Computed values

With r²SCAN+rVV10, we obtain for WHfTe$_2$S$_2$ (Cm, No. 8) an avg. distance from Te to its 3 NNs of 2.891 angstrom and an avg. distance from S to its 3 NNs of 2.434 angstrom.